[r2SCAN+rVV10] bilayer of GaSe-type GaInSe2 (Se-In-Ga-Se from the bottom) on ZrSe2 with its upper layer shifted 7/12 of the cell's long diagonal from AbC CaaC stacking, planes lettered upward from the bottom, anions in caps, common lattice by strain, AbC AbbA at slide fraction 1/3 (remark: not checked against measurements): energy relative to AbC AbbA stacking = 17.07 meV per unit cell, interlayer spacing between the facing atomic planes = 3.258 Å, electrostatic potential step (vacuum above minus below) = 302.4 mV
[r2SCAN+rVV10] a bilayer of GaSe-type GaInS2 (S-In-Ga-S from the bottom) on HfSe2 with its upper layer shifted 5/12 of the cell's long diagonal from AbC CaaC stacking, sites lettered from the bottom, anions in capitals, strained to a common lattice, AbC AbbA is at 1/3 (remark: not checked against measurements): energy relative to AbC AbbA stacking = 9.90 meV per unit cell, interlayer spacing between the facing atomic planes = 3.158 Å, electrostatic potential step (vacuum above minus below) = 383.7 mV